compound, case, method, remark, segregation energy of the defect from the NiSi2 lattice interior (negative = trapped at the boundary) [eV]
diffusion of the interstitial C along the coincidence interface of Si-terminated NiSi2(111) with Ti-terminated TiN(111), "matched at 7:12 surface cells, rotated by 10.9°, TiN strained by -2.8% and -2.8%", PBEsol, the same calculation in r2SCAN missed its lab check; an idealized interface, -2.24